Computed values

r²SCAN run on Cu2CdSiSSe3 (Cm), (010) surface, 11.9 Å film finished: ionization potential (IP) = 5.56 eV
r²SCAN run on Au2GaZr(110) (Fm-3m), 7.0 Å thin film finished: surface energy = 1.21 J/m2
HSE run on BaCaN4 (C2), neutral Ca vacancy, 24-atom cell finished: density of states N(E) averaged over approximately EF ± 0.4 eV = 0.354 states/eV per atom
MACE-MPA-0 (machine-learned potential) run on Fe2La4OsRhSi8 (Cm) finished: bulk modulus K = 105 GPa
GGA-PBEsol run on IrLi2Na2O4 (C2/m), neutral V_O (4-fold site), 27-atom supercell, elemental reference states finished: formation energy = 4.17 eV
r²SCAN run on RuRhPtAl3 (Amm2) finished: density of states N(E) averaged over approximately EF ± 0.2 eV = 0.206 states/eV per atom
r2SCAN+D3(BJ) run on AuCdCs2O(010) (P2_1/m), 7.3 Å thin film finished: surface energy = 0.43 J/m2
PBEsol+D3 run on Cd4HgS3Te2 (Cm), neutral V_Te (site 1 of 2), 30-atom supercell, elemental reference states (remark: doubtful: it includes the strain energy of another functional's geometry) finished: formation energy = 2.57 eV
r²SCAN run on Sc3Ru2Al (P4/mmm), (110) surface, 6.9 Å film finished: surface energy = 1.90 J/m2
r²SCAN run on Au2MgSc3 (P4/mmm) finished: unit-cell parameter a = 3.440 Å, lattice constant c = 10.45 Å, ρ_calc = 7.432 g/cm3, average nearest-neighbour interatomic distance = 2.932 Å, shortest interatomic distance = 2.870 Å
HSE run on Sn3Te (P4/mmm), Sb_Sn (next to 4 Sn and 2 Te), sublattice concentration 1/24 finished: ΔE_sub = 0.09 eV
HSE run on Ba2S2Te2Zr (I4/mmm), neutral Te_i, 35-atom simulation cell finished: maximum host-atom displacement = 1.324 Å
r²SCAN run on Pd20Te7 (R-3), Se_Te (12-fold site), sublattice concentration 1/14 (remark: doubtful: it includes the strain energy of another functional's geometry) finished: ΔE_sub = 0.73 eV
r²SCAN run on Li2O3Ti (C2/c), neutral V_O (site 1 of 2), 36-atom simulation cell finished: average outward movement of the atoms coordinating the defect site = 0.134 Å, maximum host-atom displacement = 0.201 Å
BEEF-vdW run on C2N2NbZr3(11-20) (R-3m), 6.4 Å thin film finished: density of states N(E) averaged over approximately EF ± 0.2 eV = 0.486 states/eV per atom
r²SCAN run on Hf2S(11-20) (P-3m1), 10.3 Å thin film finished: calculated band gap = 0.00 eV